{"compound": "Ti2PtAuBN", "space_group": "P-3m1", "system": "(0001) surface", "method": "RPBE", "adsorption energy of F by RPBE [eV]": 1.10}